Calculated properties

Task: estimate the DFT-LDA result for zirconium-doped wurtzite AlN (6.25% of the cation sites) with 2.08% compensating cation vacancies ((0001) film, biaxial strain ε = -1%, one Al₄₄Zr₃N₄₈ quasirandom cell, no domain walls) (remark: not checked against measurements).
Answer: elastic stiffness C11 373 GPa, elastic stiffness C12 160 GPa, elastic stiffness C13 119 GPa, elastic stiffness C33 328 GPa and elastic stiffness C44 103 GPa

Q: What does PBEsol on r2SCAN geometries give for an extra Ga atom in organosilicate glass (SiCOH), CH₂ bridge fraction 25% (defect charge +3, EF at mid-gap, mean over cells (lowest-energy site in each)) (remark: not checked against measurements; the glass is a bond-switching model)?
A: The solution energy relative to bulk Ga is 7.47 eV and the solution energy (atomic Ga reference) is 4.41 eV.